First-principles data

A Gd_Y center (site 2 of 2) in yttrium bismuth telluride (Y3BiTe2) (space group C2/m) (substituted fraction x = 1/15) was studied in DFT-PBEsol, where its density of electronic states g(E) within roughly 0.4 eV on either side of the Fermi level equals 0.629 states/eV per atom, its near-EF spin polarization equals -28.24 %, its total magnetization of the cell equals 6.879 μB and its largest local spin magnetic moment μ_spin equals 6.886 μB. Within vdW-DF2, As7P (space group P1) is found to have an enthalpy of formation of 0.03 eV/atom. Within N12, the (100) surface of Sr2CoTcO6 (space group I4/m) (5.5 Å film) (remark: not the ground state) is found to have an ionization energy of 3.70 eV. zirconium cobalt silicide (Zr3CoSi3) (space group C2/m) was studied in DFT-r2SCAN, where its unit cell dimension a equals 9.953 Å, its lattice parameter b equals 3.841 Å and its unit-cell edge length c equals 12.82 Å.